Q: What does rev-vdW-DF2//r2SCAN+rVV10 give for SiMe2(NMe2)2 adsorbed on amorphous SiO2 with 2.1 OSiMe3 and 2.1 OH per nm² (molecular adsorption, coverage 0.69 nm⁻²) (remark: not checked against measurements; one small patch, and a learned potential made the glass; the surface is metastable, as it has a lower form)?
A: The binding energy to the surface (negative if bound) is -0.65 eV.